Simulation summary

Ta4AlGe in I422, (100) surface, 6.2 Å film by PET-OMAD-S (machine-learned potential) => surface energy per unit area 2.79 J m⁻²
TlSe-type InGaTe2 in I4/mcm, (100) surface, 4.1 Å film by DFT (LDA) (remark: doubtful: it includes the strain energy of another functional's geometry) => surface energy per unit area 0.33 J m⁻²
MnC6N6H8O2 in C2/m, neutral H vacancy (site 2 of 3), 46-atom cell by rVV10 => total spin moment per cell 9 μ_B, highest spin moment of any atom 4.288 μ_B
AuCu2NiSn2 in C2/m, (100) surface, 13.0 Å film by WC => calculated energy band gap 0.00 eV